{"compound": "FeTlGeO₄", "space_group": "P2₁3", "method": "PBE+U", "average volume per atom [Å³ per atom]": 19}